amorphous InGaZnO4, In atom (neighbours O at 2.08, 2.14, 2.18, 2.19 and 2.27 Å; H at 1.90 Å; nearest metal Ga at 2.98 Å; 1.9 Å from the defect) at an O vacancy holding two H (charge 0; as two H on metals; the missing O was bonded to 3 In and 1 Zn; nearest metals In at 1.8 Å, Zn at 2.0 Å, In at 2.2 Å, In at 2.6 Å and Ga at 3.5 Å) by LAK ΔSCF on r²SCAN geometries (remark: not checked against measurements; a learned potential made the glass; includes a lasting rearrangement of the glass) => In 3d core-level binding energy shift relative to the In average in the defect-free film -0.13 eV